First-principles data

[rVV10] In4GaAlP6 (Cm), [100] axis strained uniaxially by -3%: calculated smallest direct gap = 0.975 eV
[HSE06@PBE] silver(I) nitrate (R-3c), in the NaNO3 lattice: calculated smallest direct gap = 3.226 eV